Computed values

r2SCAN predicts that neutral Mg_Pt (site 1 of 4) in Pt9ZrMg2 (space group P4/mmm) (24-atom cell) has a density of states N(E) averaged over approximately EF ± 0.4 eV of 0.577 states/eV per atom.
HISS predicts that the Ag8Pt (001) surface (space group I4/mmm) (6.0 Å film) (remark: doubtful: it includes the strain energy of another functional's geometry) has a γ_surf of 1.00 J m⁻².
HSE12s+SOC gives a film, in (101) orientation, of Ta4GeSi (about 8 Å thick, with Ti for the outermost Ge) (remark: doubtful: this k-mesh is coarse for a metal) a vacuum work function of 3.97 eV.
WC predicts that Cl_Br in a sheet of lanthanum dibromide (1 in 24) (remark: doubtful: it includes the strain energy of another functional's geometry) has a substitution energy E_sub of -0.34 eV.
HSE06 predicts that the (010) surface of Sc3FeC4 (space group Immm) (10.8 Å film) has a density of states N(E) averaged over approximately EF ± 0.2 eV of 0.222 states/eV per atom, a spin polarisation near the Fermi level of -0.88 % and a max. atomic spin moment ms of 3.051 μ_B.
PBEsol gives Bi_Mg in InAgMg2S4 (space group I-42m) (1 in 10) a substitution energy E_sub of 3.98 eV.
HSE06 predicts that the GaIn4As3Sb2 (11-20) surface (space group R3m) (6.6 Å film) has an ionization energy of 5.15 eV.
r2SCANh predicts that boron phosphide (space group P6_3/mmc) has a computed electronic band gap of 1.26 eV. In experiments on BP (phase not stated), the band gap is 2.1 eV (approximate value).
mBJ gives neutral V_I (site 2 of 4) in AlTlI4 (space group P2_1/c) (24-atom cell) a computed largest eigenvalue gap in the neighborhood of the Fermi level of 2.599 eV and a computed energy of the lowest unoccupied state relative to the highest occupied state of 2.599 eV.
r2SCAN gives the FeLa3C3 (001) surface (space group Cmcm) (5.4 Å film) a density of states N(E) averaged over approximately EF ± 0.2 eV of 0.415 states/eV per atom, a spin polarisation near the Fermi level of 35.34 % and a max. atomic spin moment ms of 1.684 μ_B.
r2SCAN gives Mn_Ru in Al2Ru3La5 (space group I2_13) (1 in 12) a lattice parameter a of 9.983 angstrom, a mean distance between the dopant and its 6 nearest neighbours of 2.915 angstrom and a change in average atomic volume of 0.986 %.
r2SCAN predicts that a film, in (101) orientation, of TiHfSi (about 10 Å thick (on the ordered crystal's own axes), with V for the outermost Ti) (remark: doubtful) has a magnetization M of 0.25 μ_B/atom.
r2SCAN predicts that Co_Cu (site 1 of 2) in Cu2NiPt (space group I-4m2) (25% Co) (remark: doubtful: the average over energy may be far from the value at the Fermi level itself, and can even change the other way) has a density of states N(E) averaged over approximately EF ± 0.4 eV of 0.877 states/eV per atom.
HISS predicts that the Sn3AuSb (100) surface (space group P2_1/c) (9.6 Å film) has a vacuum work function of 4.47 eV.
HSE06 gives As substituting for Se (next to 1 Cu) in SrYCuSe3 (space group P21/m) (1 in 12) a computed largest eigenvalue gap in the neighborhood of the Fermi level of 1.358 eV and a computed energy of the lowest unoccupied state relative to the highest occupied state of 0.000 eV.
r2SCAN+SOC gives the AlGa4P3As2 (11-20) surface (space group R3m) (5.9 Å film) (remark: doubtful: it includes the strain energy of another functional's geometry) a γ_surf of 0.89 J m⁻².
HSE06 gives the Au4LaBa (11-20) surface (space group P6/mmm) (9.5 Å film) a computed electronic band gap of 0.00 eV.
HISS predicts that the In2Tl3I5 (100) surface (space group C2/m) (14.0 Å film) (remark: doubtful: the cells may differ in a second way, such as a distortion that only some of them made, so their differences needn't come from the stated change) has a computed electronic band gap of 2.81 eV.
r2SCAN predicts that neutral V_O in In3Ti9O2 (space group P-3m1) (28-atom cell, from the pure elements) has a defect formation energy of 5.58 eV.
r2SCAN gives a neutral Pd vacancy (next to 8 Pd and 4 Te) in TaPd6Te (space group P4/mmm) (32-atom cell) an average outward movement of the atoms coordinating the defect site of -0.003 angstrom and a maximum atomic displacement in the host lattice of 0.015 angstrom.
HSE12+SOC gives the (001) surface of YAl (space group Cmcm) (4.4 Å film) a vacuum work function of 3.44 eV.
r2SCAN gives Na2SVO4F3 (space group P-1) a lattice parameter a of 6.363 angstrom, a b-axis length of 6.419 angstrom and a c-axis length of 7.332 angstrom.
HSE06 predicts that the (001) surface of GeTe (space group P4/m) (9.9 Å film) has an ionization energy of 5.37 eV.
PBEsol gives Ga5PNAs2Sb (space group Cm) a density of states N(E) averaged over approximately EF ± 0.4 eV of 0.081 states/eV per atom and an E_mix (ref. Ga5N2As2Sb and Ga5P2As2Sb, both Cm) of 0.936 meV/atom.